Calculated properties

Compound & System & Functional & Remark & E_seg vs. substitutional solute in bulk Cu (E_seg < 0: segregation favored) [eV] \\
\hline
Zn at the Σ13 (320)[001] STGB in fcc Cu & Cu-site substitution, d = 1.7 Å from the GB plane, GB area per solute 0.69 nm² & DFT (r2SCAN) & this method missed its lab check & -0.09 \\